First-principles data

CdInGaSe4 in I-4 / DFT (PBE) / transverse acoustic velocity vT in polycrystalline form 1.796 km s⁻¹ / Debye characteristic temperature from elastic data 194.7 K
HfW2MoN4 in Pm / PET-OMat-S (machine-learned potential) / transverse acoustic velocity vT in polycrystalline form 3.610 km s⁻¹ / Debye characteristic temperature from elastic data 544.0 K
Sc2AlIn3N6 in Cm / PET-MAD-S 1.6+D3(BJ) (machine-learned potential) / transverse acoustic velocity vT in polycrystalline form 3.289 km s⁻¹ / Debye characteristic temperature from elastic data 453.9 K
Co4SbAs3S4 in R3 / PET-OMat-S+D3(BJ) (machine-learned potential) / transverse acoustic velocity vT in polycrystalline form 3.827 km s⁻¹ / Debye characteristic temperature from elastic data 516.8 K